DFT results

Calculations on the neutral Zn vacancy in ordered Mg0.875Zn0.125 (P-6m2) (Zn-rich limit, 48-atom supercell) with r2SCAN (remark: doubtful) yield a formation energy of 0.96 eV.

With r2SCAN+D4, we obtain for neutral antisite Bi on the S sublattice in KBiSTe (R3m) (28-atom supercell, elemental reference states) a formation energy of 2.82 eV.

Calculations on the neutral Ir vacancy (next to 6 Al and 5 Cu) in Ir2Cu3Al3 (P3m1) (32-atom supercell, elemental reference states) with vdW-DF (remark: doubtful: it includes the strain energy of another functional's geometry) yield a formation energy of 1.68 eV.

With r2SCAN, we obtain for a neutral Pd-on-La antisite (6-fold site) in LaPd4B (P6/mmm) (36-atom cell, from the pure elements) a formation energy of 4.13 eV.

With HSE06, we obtain for a neutral Te vacancy (8-fold site) in Ni6AlTe2 (Cm) (36-atom cell, from the pure elements) (remark: doubtful: it includes the strain energy of another functional's geometry) a formation energy of 3.19 eV.

Calculations on the neutral vanadium vacancy in V2Al (I4/mmm) (Al-rich limit, 27-atom supercell) with r2SCAN yield a formation energy of 1.98 eV.

Calculations on a neutral Si-on-C antisite (next to 3 Ta and 3 Ti) in TaTi2C2Si (P-3m1) (48-atom cell, from the pure elements) with r2SCAN+SOC (remark: doubtful: it includes the strain energy of another functional's geometry) yield a formation energy of 4.19 eV.

With SevenNet-0 (machine-learned potential), we obtain for the neutral In vacancy in Ca4InSb (P4/mmm) (24-atom supercell, elemental reference states) a formation energy of 1.68 eV.

With GAM, we obtain for neutral antisite Zn on the Ag sublattice in BaAgZn2 (R3m) (32-atom supercell, elemental reference states) (remark: doubtful: it includes the strain energy of another functional's geometry) a formation energy of -0.04 eV.

Calculations on a neutral Cu interstitial in LiSc2BiO6 (R3) (40-atom cell, from the pure elements) with MACE-MPA-0+D3(BJ) (machine-learned potential) (remark: doubtful) yield a formation energy of 0.19 eV.

Calculations on neutral antisite Ni on the Pd sublattice (next to 4 Au, 4 In and 3 Pd) in PdNiAuIn2 (P3m1) (30-atom supercell, elemental reference states) with BEEF-vdW (remark: doubtful: it includes the strain energy of another functional's geometry) yield a formation energy of 0.26 eV.

Calculations on a neutral La-on-Ga antisite (5-fold site) in LaRhGa3 (I4mm) (25-atom cell, from the pure elements) with PET-OMat-S (machine-learned potential) yield a formation energy of 1.18 eV.